VSi2 (space group P6222), interstitial C by LAK + defect scattering theory (remark: not checked against measurements; only the initial slope, as a whole at.% may add far less) -> orientationally averaged specific residual resistivity (dilute limit) 59.0 μΩ cm per at.%
CH2NH adsorbed on Si-terminated C54-TiSi2(111) by detailed balance with unit sticking on RPBE//rev-vdW-DF2 (remark: the same calculation in rev-vdW-DF2 missed its lab check on binding energies) -> log10(k_des/s⁻¹) at 200 °C 8.2, log10(k_des/s⁻¹) at 300 °C 9.8, log10(k_des/s⁻¹) at 400 °C 11.0
SiH2F* → SiHF* + H* step on the Ni-terminated δ-Ni2Si(100) slab (axes b < a < c) by harmonic transition-state theory on RPBE//rev-vdW-DF2 -> log10(kf/s⁻¹) at 200 °C 10.7, log10(kf/s⁻¹) at 300 °C 11.2, log10(kf/s⁻¹) at 400 °C 11.6, log10 of the site-normalized backward rate constant in s⁻¹ at unit coverages, 300 °C 12.9
Mo(cyclo[CCHCHCHCHCH])(C6H6) adsorbed on Si-terminated Mo5Si3(110) by rev-vdW-DF2 -> smallest bond length between Mo of the adsorbate and Si of the surface 2.46 Å, nearest-neighbour distance from adsorbate Mo to surface Mo 2.85 Å, smallest bond length between C of the adsorbate and Mo of the surface 2.24 Å, r_max(Mo–C), adsorbate-internal bonds 2.57 Å, r_max(C–C), adsorbate-internal bonds 1.45 Å
aqueous Si(OSiH3)(CH3)2-OSiH3, before any attack on the bond shown by the dash by B3LYP-D4/C-PCM -> Si(central)–O(leaving) bond length 1.654 Å
substrate-free HfO2 film 6 cation layers thick, cut parallel to the (001) plane of the monoclinic P21/c crystal, 2 H2O adsorbed on each surface per 26 Å² cell by HSE06 on r²SCAN+rVV10 geometries (remark: this method missed its lab check; sensitive to the arrangement of H; the k-mesh can miss a band edge) -> mean bulk-based ionization potential (IP) of the top and bottom surfaces 6.99 eV
the aqueous reaction NH2OH + Ta(O)(OH)2(OTa(O)(OH)2) → Ta(O)(OH)2(ONH2) + Ta(O)(OH)3, undissociated molecules at 1 mol/L in pure water, no explicit solvent by DLPNO-CCSD(T)/CBS//B3LYP-D4 plus ωB97M-V/SMD solvation (remark: checked against only a few measurements) -> Gibbs free energy change for the reaction at 25 °C -8.4 kJ mol⁻¹
gas-phase abstraction from MoOCl4 by atomic hydrogen to form MoOCl3 and HCl by PW6B95-D3(BJ)//ωB97X-D3(BJ) (remark: the same calculation in ωB97M-V missed its lab check on activation energies) -> activation enthalpy ΔH‡ at 298 K for the doublet pathway from isolated reactants -6.2 kJ mol⁻¹
bare (101) surface of anatase TiO2, ordered monolayer of the phosphonic acid C4H11O3P (R-PO(OH)2 → RPO3H* + H*, R = butyl, H* on a surface anion), 2-molecule cell, 3.45 molecules/nm² by BEEF-vdW on rev-vdW-DF2 geometries (remark: not checked against measurements) -> reaction energy per molecule relative to the uncoated surface and gas-phase molecules (negative = favorable) -1.89 eV
ordinary Si–Si bond in the vicinity of the Si(001)/Si4O5N2 interface, 0.1 Å into the amorphous Si4O5N2 from interface 2, total charge 0, reaction: among the atoms of Si-Si + H2O, a step that breaks Si-Si and O-H and forms Si-H, Si-O and Si-H by RPBE + transition-state theory with a kT/h prefactor (remark: one path at one site in one model; a more direct path may be much lower; not checked against measurements) -> log10 of the zero-point-energy-corrected forward reaction frequency in Hz (s⁻¹) at 125 °C -8.5, log10 of the zero-point-energy-corrected forward reaction frequency in Hz (s⁻¹) at 400 °C 0.5, log10 kr (s⁻¹, ZPE-corrected, T = 125 °C) 6.9, log10 kr (s⁻¹, ZPE-corrected, T = 400 °C) 9.6
ligand exchange [Hf(OH)4(H2O)2] + CH3O3S⁻ + H⁺ → [Hf(CH3O3S)(OH)3(H2O)2] + H2O in water, ligand, in any protonation state: methanesulfonate by r²SCAN-D4/SMD//B3LYP-D4 with no outer waters and a literature proton hydration energy (remark: not checked against measurements, and ωB97M-V/SMD's mean absolute error on binding constants is 8.1 log units) -> log K at 25 °C 6.8
bare Mo(110), bis(tert-butylimido)bis(dimethylamido)molybdenum adsorbed on a full inhibitor layer of trimethoxy(propyl)silane (bound by Si(nPr)(OMe)3 → SiC5H13O2* + CH2O* + ½ H2; 2.0 per nm²), 1.54 nm² cell by transition-state theory on r²SCAN+rVV10 (remark: not checked against measurements; with estimated vibrations) -> molecular desorption activation energy from the local Arrhenius slope at 250 °C 0.79 eV, base-10 logarithm of the Arrhenius A factor for non-dissociative desorption in s⁻¹ at 250 °C 19.7, log10 k_des (k_des in s⁻¹) for desorption of the intact molecule at 150 °C 10.3, log10 k_des (k_des in s⁻¹) for desorption of the intact molecule at 250 °C 12.1
the coincidence interface of Al3Sc(111) with N-terminated wurtzite AlN(000-1), matched at 4:13 surface cells, rotated by 13.9°, AlN strained by 3.2% and 3.2% by RPBE (remark: the same calculation in r2SCAN missed its lab check; an idealized interface; a lower structure may exist; depends a little on the partner's thickness) -> work of adhesion 2.63 J/m²
the reaction NiCp(NO)(g) + 2 Al(CH3)3(g) → NiAl(s) + Al(CH3)2Cp(g) + HCN(g) + CO(g) + 3/2 H2(g) + 2 CH4(g) by r²SCAN+rVV10//rev-vdW-DF2 (remark: this method missed its lab check, putting depositions too far uphill) -> reaction energy (electronic) -1.55 eV, ΔG_rxn (200 °C, each gas at 1 bar) -3.72 eV, ΔG_rxn (300 °C, each gas at 1 bar) -4.10 eV, ΔG_rxn (400 °C, each gas at 1 bar) -4.49 eV
a-InGaZnO (In:Ga:Zn = 5:1:6), Zn atom (bonded to 4 O; to 5 O without the defect; 2.36 Å from the defect) at an O vacancy (charge +2; the missing O was bonded to 1 In and 3 Zn; nearest metals Zn at 2.0 Å, In at 2.3 Å, Zn at 2.4 Å, Zn at 2.5 Å and In at 3.6 Å) by HSE06 on r²SCAN geometries (remark: such values missed their lab check; a learned potential made the glass) -> ⁶⁷Zn quadrupolar coupling constant C_Q 26.7 MHz
a 2-atom Sn cluster on monolayer WSe2, lowest form found, unreacted with the surface by DFT (PBEsol) (remark: the same calculation in r2SCAN+rVV10 missed its lab check) -> Eb = [n E_adatom/slab − E_cluster/slab − (n − 1) E_slab]/n 0.99 eV, detachment energy of one atom to an isolated adatom 1.97 eV
amorphous oxide of In and Zn in the atomic ratio 1:1, O atom (neighbours Zn at 2.16 Å (which has 4 O), Zn at 2.27 Å (4 O), In at 2.30 Å (5 O), In at 2.35 Å (6 O), In at 2.40 Å (6 O)), pristine structure from quench run 4 by r²SCAN ΔSCF (remark: not checked against measurements; a learned potential made the glass) -> O 1s core-level binding energy shift relative to the O average in the defect-free film -0.21 eV
surface step CH2CHCHCH* + O* → CH2CHCCH* + OH* on the (10-15) face of ruthenium by rev-vdW-DF2 (remark: not checked against measurements) -> ΔE_rxn (species adsorbed separately) -0.05 eV
gas-phase reaction InH2(CF3) → InH(CF3) + H by a collision-limit estimate on PBE0-D3(BJ) (remark: not checked against measurements) -> log10(k∞,max/s⁻¹) at 200 °C -14.9, log10(k∞,max/s⁻¹) at 300 °C -9.4, log10(k∞,max/s⁻¹) at 400 °C -5.6
V_O in low-density a-InGaZnO4 (5.53 g/cm³), average for O sites with 1 In, 1 Ga and 2 Zn nearest neighbors by r2SCAN meta-GGA (remark: a learned potential made the glass; not checked against measurements) -> energy relative to the mean O site, charge state +2 0.03 eV
single Ga-for-Si substitution 0.6 Å under the mixed Co–Si termination of CoSi(100) by r²SCAN+rVV10 on rescaled rev-vdW-DF2 geometries (remark: the same calculation in rev-vdW-DF2 missed its lab check on pure metals; the slab may have a lower magnetic state) -> impurity segregation energy, E(this site) − E(same site type 4.4 Å deep) -0.23 eV
amorphous In-Ga-Zn oxide (In:Ga:Zn = 1:1:4), O atom (bonded to 1 In, 1 Ga and 2 Zn; 3.19 Å from the defect) at an O vacancy (charge +2; the missing O was bonded to 2 Ga and 1 Zn; nearest metals Zn at 2.6 Å, Ga at 3.0 Å, Zn at 3.1 Å, Ga at 3.1 Å and In at 3.1 Å) by r2SCAN meta-GGA (remark: such values missed their lab check; a learned potential made the glass; includes a lasting rearrangement of the glass) -> ¹⁷O C_Q 1.36 MHz, electric field gradient asymmetry parameter 0.36
beta-Si3N4, As dopant on a Si site (As_Si), most stable geometry for each charge state by HSE06 hybrid DFT (remark: not checked against measurements) -> lowest principal value of the elastic dipole tensor for q = -3, EF = E_VBM (positive = expansive) 9.3 eV, second-largest principal value of the elastic dipole tensor Pij at q = -3 with the Fermi level at the valence band edge (positive sign for expansion) 15.6 eV, elastic dipole tensor, max. principal value (q = -3, EF at VBM, > 0 for expansion) 20.0 eV
xenon–bismuth neutral-atom pair in isolation, lowest electronic state found, unrestricted calculation by scalar-relativistic ωB97M-V (remark: unlike r2SCAN's) -> excess of α over β electrons at an interatomic distance of 0.7 Å 7, excess of α over β electrons at an interatomic distance of 0.8 Å 5, excess of α over β electrons at an interatomic distance of 0.9 Å 3, excess of α over β electrons at an interatomic distance of 2.8 Å 1
(100)-oriented orthorhombic Hf0.5Zr0.5O2 on amorphous Al2O3, Zr atom (bonded to 6 O at 2.01 to 2.16 Å; 1.6 Å into the orthorhombic Hf0.5Zr0.5O2 from the interface) in a stack by HSE06 ΔSCF (remark: atoms' shifts narrowly missed their lab check; one small model of the interface; the alloy is an ordered stand-in) -> Zr 3d core-level shift relative to the mean binding energy inside orthorhombic Hf0.5Zr0.5O2 -0.20 eV
Ge(OH)2⁻ formation by electron attachment to gas-phase GeO(OH)2 with loss of a neutral oxygen atom by r²SCAN-D4//ωB97X-D3(BJ) (remark: not checked against measurements) -> thermochemical threshold at 0 K 3.42 eV
substrate-free Hf0.5Zr0.5O2 film 6 cation layers thick, cut parallel to the (100) plane of the monoclinic P21/c crystal, hafnium and zirconium occupying alternate planes, 2 H2O added to each face of the 27 Å² cell by r²SCAN+rVV10 (remark: this method missed its lab check) -> surface energy γ (mean of both faces, relative to the crystal and free H2O at 0 K) -0.10 J/m², [E(slab + n H2O) − E(bare slab) − n E(H2O)]/n -1.849 eV
Al2O3 on Ga-terminated GaAs(001), model's 58 O atoms bonded to three Al in the amorphous Al2O3 in a stack by PBEsol on HSE06 geometries (remark: atoms' shifts narrowly missed their lab check; one small model of the interface) -> average initial-state O 1s core-level shift relative to the mean binding energy inside the amorphous Al2O3 -0.08 eV, initial-state O 1s XPS shift (minimum, referenced to the average peak position inside the amorphous Al2O3 film) -0.91 eV, max. initial-state O 1s BE shift (vs. mean BE inside the a-Al2O3) 0.69 eV
amorphous Ta2O5 with 4.7 OH per nm², tetrakis(tert-butoxo)hafnium adsorbed, 1.27 nm² cell by ωB97M-V//r²SCAN+rVV10 (remark: not checked against measurements; crowded by its periodic images; one patch of a glass that a learned potential made; the slab has a lower form) -> molecular E_ads, negative for exothermic adsorption -2.58 eV
gas-phase dissociative ionization e⁻ + MgMe(NH2) → MgMe⁺ + NH2 + 2 e⁻ by B2GP-PLYP-D3(BJ)//ωB97X-D3(BJ) (remark: not checked against measurements) -> thermochemical threshold at 0 K 10.16 eV
H/Si(100)-(2×1) at one H per dimer atom, reaction MoOF4 → MoOF4* (in which the surface's Si-H bond parts), 1.18 nm² supercell by optB88-vdW//r²SCAN+rVV10 (remark: r2SCAN+rVV10 missed its lab check on barriers; a higher saddle may lie on the way; a spin crossing wasn't calculated; its electronic state is in doubt; the path was followed in a higher electronic state) -> energy of the transition state with respect to the separated reactants 0.72 eV
AlN, interstitial Mn atom (Mn_i) by HSE06 hybrid DFT (remark: a lower state may be missing; this method missed its lab check) -> highest stable charge state 3 e, lowest stable net charge -1 e